{"formula": "BaPbCl₄", "sg": "No. 123", "xc": "rSCAN", "average electron effective mass [mₑ]": 0.45}
{"formula": "Sc₂Se₂Te", "sg": "No. 71", "xc": "LDA", "remark": "doubtful: the gap is so narrow that the bands may be inverted", "average electron effective mass [mₑ]": 0.36}
{"formula": "AlNbO₄", "sg": "No. 13", "xc": "MS0", "average electron effective mass [mₑ]": 1.44}
{"formula": "Hf2Pt2TlSb", "sg": "I-42d", "xc": "PBEsol", "remark": "doubtful", "average electron effective mass [mₑ]": 0.70}